Computed values

We ran r²SCAN with HSE06's shift on amorphous Sn44Zn36Si13Ga7 oxide (remark: a learned potential made the glass) and found that its n at 633 nm is 1.953. We ran r2SCAN on amorphous Si54B35La11 oxide (remark: a learned potential made the glass) and found that its ε_s is 5.21. When niobium germanium titanium oxide glass (Ge/(Nb+Ge+Ti) = 0.39, Ti/(Nb+Ge+Ti) = 0.17) is calculated with r2SCAN (remark: a learned potential made the glass), the ε_s is 13.5. We ran a learned potential on Ge–Te–Se glass (25 at.% Ge, 41.2 at.% Te and 33.8 at.% Se) and found that its density (d) is 4.751 g/cc, its atomic number density is 29.36 atoms/nm³ and its MCN is 2.547.